Formula & Space group & Theory & Result \\
\hline
RaZrO3 & Pm-3m & LDA & V/N 15 Å³/atom \\
Ca1 Si2 Zn1 & R$\bar{3}$m, No. 166 & r2SCAN & V/N 20 Å³/atom \\
Br3 Ca1 Cl3 Sb1 Tl1 & P1, No. 1 & r2SCAN & theoretical density 3.779 g/cm³; avg. NN distance r$_{NN}$ 2.786 Å; a-axis lattice constant 6.959 Å; lattice parameter b 7.179 Å; lattice constant c 7.198 Å; mean Cl–neighbor distance (2 nearest neighbors) 2.704 Å \\
NbCo & P4/mmm & HSE06 & calculated bandgap energy 0.0 eV \\